Simulation summary

compound, system, theory, remark, stable charge with the Fermi level at the VBM of amorphous InGaZnO4 [e], stable charge with the Fermi level at the CBM of amorphous InGaZnO4 [e]
V_O + SH complex near the a-SiO2/a-InGaZnO4 interface, "in the amorphous InGaZnO4, 0.8 Å away from interface 1", HISS, one site in one model; shallow levels aren't counted; the passivant doesn't stay bonded at the defect; includes a wider rearrangement of the stack; a more oxidized form may be more stable, 6, 1